Computed values

a free-standing (001) film of 3 cation layers cut from rutile (P42/mnm) GeO2, bare, held to its symmetry by r²SCAN+rVV10 (remark: not checked against measurements; keeps its phase only while its symmetry is held) => average bond length d_avg of surface O coordinated to 2 metal atoms 1.93 Å, mean net Bader charge of surface O coordinated to 2 metal atoms -1.14 e
monoclinic InGaZnO4 (P2/m), interstitial nitrogen atom, Ga and Zn ordered in rows, charge +2, spin 1/2, about Cs symmetry, nucleus: O with 1 N at 1.36 Å and 1 Ga at 1.95 Å, 1.36 Å from the atom with the most spin by HSE06 => isotropic part of the ¹⁷O hyperfine tensor -15.6 MHz, ¹⁷O dipolar hyperfine coupling T (A∥ = a_iso + 2T) -22.2 MHz, ¹⁷O quadrupole coupling constant -11.4 MHz, nuclear quadrupole coupling asymmetry η 0.11, spin-up minus spin-down electron count in the atom's Voronoi cell 0.113 electrons, site-projected net spin of s character (PAW sphere) 0.002 electrons
5-layer stack of GaS in AbbA BccB AbbA BccB AbbA stacking, stacking notation starts at the bottom, capitals mark anions by r²SCAN+rVV10 (remark: not checked against measurements) => electrostatic potential offset of layer 5 relative to layer 4 (averaged over each layer's atoms, layers labelled from the bottom) 4.3 mV, 2D electron density gained by layer 5 from layer 4 beneath it -0.49 ×10¹² cm⁻²
bare monoclinic WO3(001) substrate, ordered monolayer of the phosphonic acid C12H11O3P (R-PO(OH)2 → RPO3H* + H*, R = biphenyl-4-yl, H* on a surface anion) by r²SCAN+rVV10 on rev-vdW-DF2 geometries (remark: this kind of calculation missed its lab check; at one density or more, protons moved, so the layer isn't quite the equation's product) => grafting density σ with the lower energy per molecule (tested at 1.84 and 3.69) 3.69 molecules/nm²
the gas-phase ion-pair formation e⁻ + SnO → Sn⁺ + O⁻ + e⁻ by B2GP-PLYP-D3(BJ)//ωB97X-D3(BJ) (remark: not checked against measurements) => thermochemical threshold E_th(0 K) 11.20 eV
isolated Y atom on a suspended pristine 1H-WS2 monolayer, adatom binding site, substrate supercell of 81 atoms by HSE06+rVV10 on r²SCAN+rVV10 geometries => highest occupied level relative to vacuum on the atom side -3.92 eV, E_LUMO − E_vac (atom side) -3.44 eV
Ir(111) clean surface, reaction MoO2Cl2 → MoOCl2* + O* (dissociative adsorption), surface supercell of 1.02 nm² by rev-vdW-DF2//r²SCAN+rVV10 (remark: r2SCAN+rVV10 missed its lab check on barriers; a lower path may exist) => transition-state energy relative to the adsorbed state 0.19 eV, relative energy of the transition state (zero = separated reactants) -0.82 eV, reverse barrier 0.21 eV, energetic span of the reaction path (largest rise from any state to a later one) 0.19 eV
diamond cubic Si (Fd-3m), interstitial gold atom, spin magnetic moments of 1 and 0 μB in charge states 0 and -1, respectively, metastable in charge state 0 by DD-r²SCAN (remark: one charge is never the lowest (negative U)) => (-/0) thermodynamic transition level above the valence band edge 0.71 eV, (-/0) thermodynamic transition level below the conduction band edge 0.44 eV